rhombohedral Zr2InN in R3m was studied in HSE, where its volume per atom equals 17.3 A^3/atom.

Within MACE-MPA-0 (machine-learned potential), tetragonal Sc2HfAu in P4/mmm is found to have a formation energy per atom of -0.38 eV/atom.

Within r²SCAN, tetragonal K2CdSnS4 in I-4 (at 2 GPa) is found to have a dilatation ΔV/V of -7.546 %.

Within r2SCAN+D3(BJ)-ATM, monoclinic Rb2NaInI4 in P2/m (+1.5% biaxial strain in the (100) plane, other dimensions held) is found to have an average ε∞ of 3.332 and a polarization-averaged long-wavelength refractive index of 1.825.